Calculated properties

compound	space group	functional	density of states within about 0.2 eV of the Fermi energy [states/eV per atom]
Ge2Sn	I-4m2	DFT-PBEsol	0.069